Calculated properties

Ta4W3 in R-3m, #166, Hf incorporated on the Ta sublattice (next to 4 Ta and 4 W), 1 of 16 replaced
functional: DFT-LDA
remark: doubtful: it includes the strain energy of another functional's geometry
substitution energy: 0.5 eV

HfInNb in I4mm, #107
functional: DFT (PBEsol)
formation energy: -0.1 eV/atom

(001) Mg2RhSr surface in Cmcm, #63, 16.0 Å thick layer
functional: SOGGA
work function: 3.3 eV

Fe3Ga12Ni in Amm2, #38
functional: MACE-MPA-0 (machine-learned potential)
formation energy: -0.2 eV/atom

YNi3Cu9 in P-1, Pd substituting for Ni (next to 8 Cu and 2 Ni), 1 in 6
functional: DFT-LDA
density of states within about 0.4 eV of the Fermi level: 0.498 states/eV per atom

quadruple perovskite SrFe4Cu3O12 in Im-3, neutral Fe-on-Cu antisite, 40-atom cell
functional: DFT (PBEsol)
density of states within about 0.4 eV of the Fermi level: 0.599 states/eV per atom
spin polarisation near the Fermi level: -26.40 %
net spin moment of the cell: 21.5 μB
largest spin moment on one atom: 2.829 μB

AgPd in P-6m2, #187
functional: BLYP
density of states within about 0.2 eV of the Fermi level: 0.472 states/eV per atom
mean Fermi velocity: 6.430 10⁵ m/s

RuInO4, (001) film, about 8 Å thick (on the ordered crystal's own axes), with S for the outermost O
functional: HSE06 hybrid DFT
remark: doubtful
work function: 6.2 eV

AgBiZn in C2/m, #12, neutral Zn on the Bi site, 24-atom simulation cell
functional: DFT (PBEsol)
remark: doubtful: a reported test of magnetic order or of stability may not show what is said of it
mean outward shift of the defect site's first shell of neighbours: -0.018 Å
largest shift of a host atom: 0.395 Å

Sr4SbTe3 in Pm-3m, neutral Te vacancy, 32-atom cell, from the pure elements
functional: r²SCAN+SOC
formation energy: 2.1 eV

BaMg2Si2Sr in P4mm, #99, Sb incorporated on the Si sublattice (site 2 of 2), 1 of 16 replaced
functional: DFT (PBEsol)
substitution energy: -1.0 eV

ZrTaCoSi2 in I-4m2
functional: DFT (PBEsol)
transverse speed of sound in a polycrystal: 2.546 km/s
elastic Debye temperature: 342.2 K

(010) Ag3Al2Zn3 surface in C2/m, #12, 6.9 Å thick layer
functional: DFT (PBEsol)
work function: 4.6 eV

ordered Cd0.375Zn0.625Te in Cm, #8, Cl incorporated on the Te sublattice (site 6 of 8), 1 of 24 replaced
functional: SOGGA
remark: doubtful: it includes the strain energy of another functional's geometry
substitution energy: 0.2 eV

AsIn6P5 in C2, #5
functional: HSE06 hybrid DFT
volume: 26 Å³/atom

N3Ti2Zr in P-3m1, #164
functional: HSE06 hybrid DFT
density of states within about 0.4 eV of the Fermi level: 0.302 states/eV per atom

Ni2PdPtSi2 in P4mm, #99, Cu incorporated on the Ni sublattice, 1 of 8 replaced
functional: HSE06 hybrid DFT
density of states within about 0.4 eV of the Fermi level: 0.195 states/eV per atom

Hf2S4Te2Zr in P3m1, #156, neutral Hf on the Zr site, 36-atom simulation cell
functional: r²SCAN+D3(BJ)
mean outward shift of the defect site's first shell of neighbours: -0.035 Å
largest shift of a host atom: 0.035 Å

BiCa2O6Sb in R3, #146, neutral Bi self-interstitial, 40-atom supercell, elemental reference states
functional: MACE-MPA-0 (machine-learned potential)
formation energy: 3.9 eV

Pd8PtSr3 in C2/m, #12
functional: HSE06 hybrid DFT
density of states within about 0.4 eV of the Fermi level: 0.468 states/eV per atom

CSc5 in R-3m, #166
functional: optB86b-vdW
density of states within about 0.4 eV of the Fermi level: 1.357 states/eV per atom

AuCu4 in Immm, (010) surface, 7.1 Å film
functional: DFT (PBEsol)
surface energy: 1.6 J/m2
experiment: Cu0.8Au0.2 (alloy): mean surface energy 1.16 J/m² (1123 K)

Mg2O8Sn5Zn in Pmm2, #25, In incorporated on the Mg sublattice (site 2 of 2), 1 of 4 replaced
functional: HSE06 hybrid DFT
remark: doubtful: it includes the strain energy of another functional's geometry
substitution energy: 3.0 eV

manganese thiochromite in P-1, #2, neutral S vacancy (4-fold site), 28-atom supercell, elemental reference states
functional: r2SCAN meta-GGA
remark: doubtful: it includes the strain energy of another functional's geometry
formation energy: 2.8 eV